Computed values

crystal & symmetry & functional & result \\
\hline
monoclinic SnTaSbO$_{6}$ & C2 & r²SCAN & average distance d$_{avg}$ from Sb to the 6 nearest atoms 1.995 Å; average distance d$_{avg}$ from Ta to the 6 nearest atoms 2.011 Å \\
Bi3SbTe6 & Pm & r²SCAN+D3(BJ) & average distance d$_{avg}$ from Sb to the 6 nearest atoms 3.101 Å; average distance d$_{avg}$ from Bi to the 6 nearest atoms 3.151 Å \\
Sr2Ca2Mg2Sb3As & Cm & HSE & average distance d$_{avg}$ from Sb to the 6 nearest atoms 3.128 Å \\
monoclinic Al$_{6}$SbAsTe$_{4}$ & C2/m & GGA-PBEsol & average distance d$_{avg}$ from Sb to the 6 nearest atoms 2.827 Å; average distance d$_{avg}$ from As to the 6 nearest atoms 2.679 Å \\